Relaxed structures from a DFT study of interstitial Ag at the Frank partial of interstitial type in Si (Fd-3m)

They can include metastable forms and reference structures, such as a clean host or a free molecule. Learned potentials proposed many of the starting structures, and made any amorphous part.

The defect in the dipole's cell (AgSi624, net moment 1 μB), relaxed in r2SCAN:
625
Lattice="20.0514 -20.3168 -0.0005 20.2121 20.3168 -0.0013 0 0 15.3992" pbc="T T T"
Si 25.355 -12.405 0.021
Si 18.64 -9.768 0.018
Si 14.134 -9.129 0.004
Si 20.887 -9.03 0.039
Si 14.145 -6.747 0.043
Si 25.552 6.814 0.036
Si 18.803 9.017 0.038
Si 25.58 9.201 0
Si 21.05 9.771 0.016
Si 14.341 12.386 0.02
Si 25.37 -10.065 0.059
Si 27.656 -9.542 0.103
Si 27.653 -7.163 0.119
Si 20.905 -6.685 0.079
Si 29.925 -6.604 0.131
Si 23.18 -6.017 0.099
Si 16.377 -5.888 0.067
Si 23.208 -3.653 0.137
Si 16.388 -3.512 0.118
Si 11.803 -2.808 0.12
Si 18.664 -2.738 0.128
Si 21.035 2.748 0.125
Si 23.307 3.539 0.111
Si 27.818 3.478 0.065
Si 16.454 3.599 0.139
Si 23.327 5.921 0.063
Si 16.499 5.975 0.099
Si 9.779 6.551 0.132
Si 18.777 6.666 0.077
Si 12.044 7.128 0.119
Si 12.043 9.506 0.102
Si 14.326 10.044 0.058
Si 29.944 -4.219 0.172
Si 25.487 -2.977 0.163
Si 18.713 -0.368 0.192
Si 20.987 0.375 0.19
Si 14.168 2.889 0.167
Si 9.758 4.156 0.177
Si 25.409 -0.58 0.279
Si 14.178 0.47 0.28
Si 11.917 -0.296 0.426
Ag 29.215 1.594 0.372
Si 27.701 -0.298 0.482
Si 8.298 -1.337 1.472
Si 31.444 1.361 1.545
Si 6.011 -1.136 1.597
Si 33.719 1.133 1.593
Si 35.854 -1.957 1.747
Si 33.744 -1.129 1.691
Si 5.951 1.125 1.654
Si 3.841 1.953 1.739
Si 37.807 1.979 1.734
Si 22.085 18.35 1.732
Si 19.742 -19.149 1.751
Si 17.556 -15.996 1.837
Si 6.389 -4.762 1.841
Si 8.507 -3.631 1.841
Si 31.195 3.697 1.838
Si 33.315 4.815 1.84
Si 22.131 16.009 1.835
Si 19.937 19.157 1.751
Si 24.115 -16.066 1.87
Si 19.751 -15.208 1.855
Si 26.441 -13.261 1.945
Si 13.088 -13.177 1.869
Si 19.749 -12.878 1.898
Si 15.271 -12.217 1.89
Si 21.984 -12.155 1.92
Si 15.276 -9.861 1.926
Si 10.812 -9.549 1.893
Si 17.503 -9.016 1.948
Si 10.861 -7.178 1.89
Si 33.338 -4.757 1.903
Si 35.63 -4.258 1.871
Si 6.36 4.732 1.899
Si 28.834 7.257 1.895
Si 22.199 9.035 1.945
Si 28.889 9.624 1.897
Si 24.423 9.903 1.925
Si 17.709 12.149 1.919
Si 24.434 12.258 1.886
Si 19.942 12.882 1.897
Si 13.258 13.236 1.948
Si 26.619 13.231 1.866
Si 19.938 15.213 1.854
Si 28.742 -10.457 2.032
Si 22.004 -9.822 1.962
Si 24.28 -9.204 1.987
Si 31.009 -7.527 2.044
Si 24.299 -6.845 2.023
Si 17.519 -6.655 1.989
Si 12.982 -6.019 1.972
Si 19.78 -5.888 2.008
Si 12.972 -3.587 2.036
Si 19.812 -3.523 2.05
Si 24.461 2.752 2.037
Si 19.885 3.528 2.047
Si 19.919 5.892 2.006
Si 26.691 6.129 1.998
Si 13.112 6.197 2.047
Si 22.179 6.673 1.987
Si 15.391 6.819 2.021
Si 8.694 7.483 2.042
Si 15.414 9.181 1.986
Si 17.689 9.813 1.96
Si 10.96 10.417 2.032
Si 26.581 -6.239 2.05
Si 26.612 -3.838 2.087
Si 22.099 -2.8 2.067
Si 15.232 -2.734 2.05
Si 22.121 -0.417 2.124
Si 17.573 0.42 2.124
Si 17.598 2.795 2.067
Si 10.793 3.15 2.136
Si 26.671 3.724 2.084
Si 13.073 3.792 2.083
Si 28.915 -3.29 2.176
Si 15.308 -0.341 2.178
Si 24.384 0.346 2.182
Si 10.879 0.715 2.426
Si 28.819 -0.913 2.515
Si 8.826 -0.069 3.335
Si 30.857 0.041 3.356
Si 5.033 -1.925 3.544
Si 32.539 -1.608 3.606
Si 2.878 -1.158 3.647
Si 7.151 1.594 3.574
Si 34.652 1.946 3.554
Si 20.754 -18.346 3.68
Si 36.845 -1.146 3.671
Si 2.841 1.153 3.663
Si 36.806 1.168 3.65
Si 18.931 18.352 3.683
Si 20.827 -16.005 3.776
Si 23.044 -15.27 3.798
Si 16.465 -15.226 3.768
Si 23.075 -12.957 3.842
Si 16.43 -12.903 3.811
Si 18.643 -12.101 3.828
Si 11.956 -10.22 3.817
Si 9.712 -6.527 3.805
Si 5.184 -4.213 3.757
Si 9.732 -4.141 3.79
Si 32.253 -3.899 3.823
Si 7.444 3.877 3.82
Si 29.961 4.184 3.784
Si 34.506 4.238 3.755
Si 29.988 6.574 3.797
Si 32.121 7.734 3.796
Si 27.743 10.274 3.823
Si 21.054 12.112 3.826
Si 27.79 12.633 3.799
Si 23.265 12.926 3.808
Si 16.619 12.95 3.842
Si 23.227 15.246 3.766
Si 16.648 15.264 3.8
Si 18.861 16.009 3.775
Si 25.355 -12.406 3.871
Si 25.371 -10.065 3.91
Si 18.648 -9.761 3.869
Si 14.116 -9.157 3.854
Si 20.896 -9.017 3.89
Si 14.135 -6.766 3.893
Si 20.92 -6.667 3.929
Si 23.2 -5.984 3.95
Si 16.369 -5.898 3.918
Si 27.901 2.826 3.937
Si 23.33 5.917 3.915
Si 16.499 5.974 3.949
Si 18.777 6.666 3.928
Si 25.546 6.844 3.915
Si 18.802 9.017 3.888
Si 25.576 9.223 3.866
Si 21.049 9.771 3.867
Si 14.326 10.043 3.91
Si 14.342 12.385 3.875
Si 27.656 -9.542 3.955
Si 27.656 -7.164 3.973
Si 29.931 -6.621 3.998
Si 23.241 -3.608 3.989
Si 16.384 -3.519 3.969
Si 25.528 -2.907 4.016
Si 11.803 -2.807 3.971
Si 18.661 -2.742 3.979
Si 18.711 -0.37 4.042
Si 20.984 0.373 4.042
Si 21.037 2.747 3.976
Si 14.169 2.888 4.017
Si 23.314 3.531 3.963
Si 16.455 3.599 3.989
Si 9.758 4.156 4.027
Si 9.779 6.551 3.982
Si 12.044 7.128 3.97
Si 12.044 9.506 3.955
Si 29.954 -4.245 4.059
Si 25.516 -0.483 4.127
Si 14.178 0.47 4.13
Si 11.917 -0.296 4.276
Si 27.777 0.274 4.268
Si 8.298 -1.336 5.322
Si 31.38 1.339 5.332
Si 6.01 -1.135 5.446
Si 33.741 -1.12 5.527
Si 5.95 1.125 5.503
Si 33.669 1.142 5.451
Si 19.742 -19.148 5.602
Si 35.849 -1.954 5.596
Si 3.839 1.953 5.589
Si 37.808 1.98 5.586
Si 22.085 18.353 5.582
Si 19.938 19.158 5.604
Si 24.115 -16.066 5.72
Si 17.557 -15.995 5.688
Si 19.752 -15.206 5.705
Si 13.075 -13.205 5.716
Si 19.752 -12.875 5.748
Si 15.259 -12.23 5.738
Si 10.81 -9.564 5.741
Si 10.86 -7.187 5.738
Si 6.387 -4.759 5.693
Si 35.63 -4.255 5.722
Si 8.506 -3.629 5.691
Si 31.18 3.644 5.683
Si 6.36 4.732 5.749
Si 33.297 4.783 5.688
Si 28.838 7.221 5.733
Si 28.891 9.6 5.739
Si 24.429 12.264 5.743
Si 19.941 12.883 5.746
Si 26.615 13.234 5.718
Si 19.938 15.214 5.704
Si 22.129 16.013 5.683
Si 26.442 -13.261 5.795
Si 21.987 -12.15 5.77
Si 15.27 -9.872 5.775
Si 22.009 -9.816 5.811
Si 24.285 -9.193 5.836
Si 17.5 -9.02 5.797
Si 17.518 -6.659 5.838
Si 12.98 -6.026 5.821
Si 33.337 -4.746 5.752
Si 26.721 6.051 5.811
Si 22.179 6.669 5.837
Si 22.197 9.033 5.796
Si 15.415 9.18 5.836
Si 17.688 9.813 5.81
Si 24.418 9.912 5.784
Si 17.709 12.148 5.769
Si 13.257 13.244 5.798
Si 28.743 -10.457 5.883
Si 31.011 -7.532 5.905
Si 24.308 -6.83 5.871
Si 26.59 -6.217 5.897
Si 19.781 -5.887 5.857
Si 26.625 -3.809 5.932
Si 12.97 -3.592 5.886
Si 19.813 -3.524 5.899
Si 22.101 -2.796 5.916
Si 15.23 -2.737 5.9
Si 24.473 2.742 5.891
Si 17.599 2.794 5.917
Si 19.886 3.526 5.898
Si 26.732 3.603 5.865
Si 13.073 3.79 5.932
Si 19.918 5.89 5.856
Si 13.112 6.194 5.896
Si 15.391 6.818 5.871
Si 8.695 7.483 5.893
Si 10.962 10.413 5.889
Si 28.905 -3.173 5.985
Si 22.126 -0.419 5.972
Si 15.307 -0.343 6.027
Si 24.392 0.344 6.023
Si 17.572 0.418 5.974
Si 10.793 3.15 5.986
Si 28.814 -0.725 6.28
Si 10.879 0.715 6.276
Si 8.826 -0.068 7.184
Si 30.86 0.071 7.195
Si 5.033 -1.921 7.394
Si 32.534 -1.593 7.442
Si 7.151 1.593 7.423
Si 34.645 1.938 7.399
Si 20.753 -18.344 7.532
Si 2.877 -1.158 7.498
Si 36.841 -1.146 7.52
Si 2.839 1.154 7.514
Si 36.8 1.168 7.499
Si 18.927 18.352 7.534
Si 20.828 -16.003 7.625
Si 23.045 -15.268 7.647
Si 16.459 -15.228 7.617
Si 5.181 -4.208 7.606
Si 9.73 -4.146 7.638
Si 29.96 4.168 7.633
Si 34.502 4.229 7.604
Si 29.986 6.562 7.648
Si 32.118 7.726 7.644
Si 27.788 12.62 7.644
Si 16.649 15.265 7.649
Si 23.223 15.256 7.615
Si 18.862 16.009 7.625
Si 23.078 -12.955 7.691
Si 16.426 -12.906 7.658
Si 25.358 -12.401 7.72
Si 18.64 -12.102 7.676
Si 11.955 -10.226 7.666
Si 18.647 -9.762 7.718
Si 14.115 -9.161 7.703
Si 20.896 -9.016 7.739
Si 14.135 -6.769 7.742
Si 9.71 -6.535 7.652
Si 32.25 -3.882 7.669
Si 7.444 3.876 7.67
Si 25.568 6.787 7.736
Si 18.8 9.017 7.738
Si 25.584 9.185 7.699
Si 21.046 9.771 7.715
Si 27.743 10.255 7.664
Si 21.052 12.113 7.675
Si 14.343 12.388 7.722
Si 23.258 12.939 7.656
Si 16.62 12.951 7.692
Si 25.374 -10.059 7.758
Si 27.659 -9.534 7.802
Si 27.657 -7.153 7.818
Si 20.922 -6.665 7.778
Si 29.922 -6.575 7.831
Si 23.202 -5.98 7.799
Si 16.369 -5.9 7.767
Si 23.244 -3.604 7.838
Si 16.384 -3.521 7.818
Si 11.801 -2.811 7.82
Si 18.662 -2.743 7.828
Si 21.041 2.745 7.825
Si 27.893 2.823 7.81
Si 23.32 3.527 7.812
Si 16.453 3.598 7.838
Si 23.334 5.91 7.763
Si 16.497 5.973 7.799
Si 9.779 6.549 7.832
Si 18.775 6.665 7.777
Si 12.046 7.121 7.819
Si 12.047 9.497 7.803
Si 14.327 10.044 7.759
Si 29.938 -4.174 7.876
Si 25.531 -2.897 7.865
Si 18.713 -0.371 7.891
Si 20.988 0.372 7.89
Si 14.167 2.887 7.867
Si 9.758 4.155 7.877
Si 25.518 -0.474 7.977
Si 14.176 0.468 7.979
Si 11.915 -0.298 8.126
Si 27.775 0.296 8.129
Si 8.299 -1.336 9.171
Si 31.38 1.353 9.174
Si 6.011 -1.135 9.297
Si 33.668 1.146 9.303
Si 35.837 -1.95 9.444
Si 33.727 -1.117 9.375
Si 5.951 1.125 9.354
Si 3.841 1.953 9.438
Si 37.803 1.979 9.435
Si 22.085 18.353 9.434
Si 19.738 -19.148 9.452
Si 17.554 -15.996 9.536
Si 6.387 -4.759 9.538
Si 8.506 -3.629 9.539
Si 31.182 3.652 9.536
Si 33.3 4.786 9.539
Si 22.129 16.013 9.537
Si 19.937 19.158 9.453
Si 24.116 -16.066 9.569
Si 19.751 -15.206 9.554
Si 26.442 -13.261 9.644
Si 13.076 -13.203 9.565
Si 19.751 -12.876 9.596
Si 15.26 -12.229 9.587
Si 21.987 -12.151 9.618
Si 15.27 -9.872 9.625
Si 10.81 -9.566 9.59
Si 17.5 -9.02 9.646
Si 10.859 -7.189 9.586
Si 33.335 -4.743 9.595
Si 35.628 -4.253 9.568
Si 6.361 4.732 9.598
Si 28.839 7.218 9.584
Si 22.197 9.034 9.641
Si 28.891 9.598 9.587
Si 24.416 9.913 9.607
Si 17.709 12.149 9.62
Si 24.429 12.265 9.577
Si 19.941 12.883 9.597
Si 13.256 13.247 9.644
Si 26.616 13.234 9.561
Si 19.938 15.214 9.554
Si 28.742 -10.457 9.729
Si 22.009 -9.816 9.66
Si 24.285 -9.193 9.684
Si 31.009 -7.529 9.728
Si 24.307 -6.83 9.72
Si 17.518 -6.659 9.687
Si 26.589 -6.217 9.745
Si 12.979 -6.027 9.67
Si 19.78 -5.888 9.706
Si 12.97 -3.592 9.735
Si 19.813 -3.524 9.748
Si 15.23 -2.738 9.749
Si 24.471 2.741 9.748
Si 19.885 3.526 9.744
Si 26.73 3.602 9.732
Si 19.918 5.89 9.703
Si 26.721 6.051 9.668
Si 13.112 6.194 9.748
Si 22.178 6.669 9.681
Si 15.391 6.818 9.721
Si 8.695 7.483 9.741
Si 15.415 9.18 9.685
Si 17.688 9.813 9.661
Si 10.961 10.416 9.724
Si 26.624 -3.809 9.779
Si 28.903 -3.168 9.835
Si 22.101 -2.797 9.766
Si 22.125 -0.419 9.823
Si 17.572 0.418 9.823
Si 17.598 2.793 9.765
Si 10.793 3.15 9.836
Si 13.073 3.79 9.783
Si 15.307 -0.344 9.877
Si 24.39 0.343 9.875
Si 28.805 -0.72 10.138
Si 10.879 0.715 10.126
Si 8.826 -0.069 11.034
Si 30.853 0.084 11.036
Si 5.034 -1.925 11.244
Si 32.517 -1.593 11.292
Si 2.879 -1.158 11.348
Si 7.152 1.594 11.274
Si 34.64 1.943 11.251
Si 20.755 -18.346 11.379
Si 36.839 -1.145 11.365
Si 2.841 1.153 11.363
Si 36.796 1.169 11.35
Si 18.925 18.352 11.382
Si 20.827 -16.005 11.474
Si 23.044 -15.27 11.496
Si 16.461 -15.227 11.466
Si 23.075 -12.958 11.54
Si 16.428 -12.905 11.507
Si 18.642 -12.102 11.524
Si 11.955 -10.221 11.517
Si 9.712 -6.527 11.499
Si 5.184 -4.213 11.456
Si 9.731 -4.141 11.486
Si 32.25 -3.888 11.516
Si 7.445 3.877 11.52
Si 29.963 4.175 11.486
Si 34.502 4.235 11.457
Si 29.989 6.57 11.502
Si 32.122 7.731 11.493
Si 25.573 9.226 11.53
Si 27.742 10.273 11.505
Si 21.055 12.112 11.524
Si 27.79 12.632 11.489
Si 23.265 12.926 11.505
Si 16.618 12.952 11.541
Si 23.227 15.246 11.465
Si 16.646 15.267 11.497
Si 18.86 16.009 11.474
Si 25.355 -12.406 11.569
Si 25.37 -10.066 11.606
Si 18.647 -9.762 11.567
Si 14.116 -9.158 11.552
Si 20.895 -9.018 11.588
Si 14.135 -6.767 11.592
Si 20.919 -6.668 11.627
Si 23.198 -5.986 11.648
Si 16.369 -5.899 11.616
Si 23.328 5.918 11.609
Si 16.499 5.974 11.648
Si 18.777 6.665 11.626
Si 25.542 6.848 11.553
Si 18.803 9.016 11.587
Si 12.043 9.507 11.65
Si 21.049 9.771 11.564
Si 14.326 10.044 11.607
Si 14.341 12.386 11.568
Si 27.655 -9.543 11.65
Si 27.652 -7.165 11.663
Si 29.926 -6.616 11.661
Si 29.948 -4.238 11.689
Si 23.24 -3.61 11.688
Si 16.383 -3.52 11.667
Si 25.527 -2.911 11.715
Si 11.803 -2.808 11.669
Si 18.66 -2.743 11.676
Si 18.71 -0.371 11.74
Si 20.984 0.372 11.739
Si 21.035 2.746 11.673
Si 27.897 2.821 11.674
Si 14.168 2.888 11.717
Si 23.31 3.531 11.659
Si 16.454 3.599 11.688
Si 9.758 4.156 11.726
Si 9.779 6.551 11.681
Si 12.044 7.128 11.668
Si 25.511 -0.487 11.828
Si 14.178 0.469 11.829
Si 11.917 -0.296 11.975
Si 27.765 0.265 12.006
Si 8.299 -1.337 13.022
Si 31.364 1.358 13.029
Si 6.012 -1.136 13.146
Si 33.729 -1.117 13.215
Si 5.951 1.125 13.204
Si 33.657 1.148 13.152
Si 19.743 -19.149 13.3
Si 35.84 -1.95 13.29
Si 3.841 1.953 13.289
Si 37.809 1.978 13.281
Si 22.085 18.35 13.282
Si 19.938 19.157 13.301
Si 24.115 -16.066 13.419
Si 17.556 -15.997 13.385
Si 19.751 -15.208 13.403
Si 13.083 -13.189 13.414
Si 19.749 -12.878 13.446
Si 15.266 -12.224 13.435
Si 10.811 -9.55 13.438
Si 10.86 -7.178 13.434
Si 6.389 -4.762 13.39
Si 33.336 -4.752 13.441
Si 35.627 -4.253 13.418
Si 8.508 -3.631 13.39
Si 31.177 3.679 13.4
Si 6.36 4.732 13.448
Si 33.302 4.798 13.39
Si 28.838 7.254 13.425
Si 28.887 9.622 13.431
Si 24.434 12.257 13.434
Si 19.942 12.882 13.446
Si 26.619 13.23 13.414
Si 19.938 15.213 13.403
Si 22.131 16.009 13.384
Si 26.441 -13.261 13.494
Si 21.984 -12.156 13.468
Si 15.273 -9.865 13.474
Si 22.003 -9.823 13.51
Si 24.279 -9.206 13.533
Si 17.501 -9.018 13.495
Si 17.518 -6.657 13.537
Si 12.982 -6.02 13.52
Si 26.659 3.743 13.475
Si 26.686 6.141 13.473
Si 22.178 6.673 13.532
Si 22.199 9.035 13.492
Si 15.415 9.181 13.534
Si 17.689 9.813 13.509
Si 24.423 9.903 13.468
Si 17.71 12.149 13.468
Si 13.256 13.24 13.492
Si 28.741 -10.456 13.58
Si 31.007 -7.523 13.585
Si 24.297 -6.847 13.568
Si 26.578 -6.242 13.593
Si 19.779 -5.889 13.555
Si 26.613 -3.843 13.624
Si 12.971 -3.588 13.584
Si 19.81 -3.525 13.597
Si 28.918 -3.29 13.636
Si 22.097 -2.802 13.615
Si 15.232 -2.735 13.599
Si 17.598 2.795 13.616
Si 24.458 2.753 13.595
Si 19.884 3.527 13.595
Si 13.073 3.792 13.632
Si 19.918 5.891 13.554
Si 13.112 6.197 13.596
Si 15.391 6.819 13.57
Si 8.694 7.483 13.591
Si 10.959 10.419 13.579
Si 22.12 -0.42 13.672
Si 15.307 -0.342 13.727
Si 24.385 0.342 13.717
Si 17.573 0.419 13.673
Si 10.793 3.15 13.685
Si 28.823 -0.907 13.934
Si 10.879 0.715 13.976
Si 30.881 -0.045 14.812
Si 8.826 -0.069 14.884
Si 5.034 -1.925 15.093
Si 7.152 1.593 15.123
Si 34.653 1.951 15.083
Si 20.755 -18.346 15.229
Si 32.578 -1.637 15.157
Si 2.879 -1.159 15.197
Si 36.838 -1.146 15.215
Si 2.841 1.153 15.213
Si 36.805 1.169 15.195
Si 18.925 18.352 15.23
Si 20.827 -16.005 15.324
Si 23.044 -15.269 15.347
Si 16.463 -15.227 15.316
Si 5.184 -4.213 15.306
Si 9.732 -4.143 15.338
Si 34.505 4.24 15.305
Si 30.012 4.393 15.335
Si 32.169 7.813 15.343
Si 27.791 12.626 15.344
Si 23.227 15.246 15.315
Si 16.647 15.265 15.346
Si 18.861 16.009 15.324
Si 23.075 -12.957 15.391
Si 16.426 -12.906 15.358
Si 18.638 -12.107 15.376
Si 11.98 -10.165 15.366
Si 9.712 -6.53 15.352
Si 32.254 -3.919 15.371
Si 7.444 3.876 15.37
Si 30.046 6.733 15.353
Si 27.743 10.264 15.365
Si 21.055 12.112 15.375
Si 23.265 12.926 15.356
Si 16.619 12.951 15.39
